DFT results

V$_{2}$ZrS (space group Cmcm); r²SCAN+SOC; formation energy: -0.8 eV per atom
SnCo$_{2}$Hf (space group Pm-3m); DFT-PBEsol; formation energy: -0.3 eV per atom
Zn2HgTe3 (space group P1); r²SCAN+rVV10; formation energy: -0.3 eV per atom
AlLa$_{2}$ (space group Pnma); PET-OMat-S (machine-learned potential); formation energy: -0.3 eV per atom
BaCaNH (space group P63mc); DFT-r2SCAN (remark: doubtful: two programs disagree under PBEsol); formation energy: -0.6 eV per atom
LuSbO$_{4}$ (space group I4$_{1}$/amd); vdW-DF-C09 (remark: doubtful: it includes the strain energy of another functional's geometry); formation energy: -2.2 eV per atom
Pb$_{4}$ZnSe$_{5}$ (space group R-3m); DFT-r2SCAN; formation energy: -0.6 eV per atom
CoFeTi$_{2}$Sb$_{2}$ (space group R3m); DFT-r2SCAN (remark: doubtful); formation energy: -0.5 eV per atom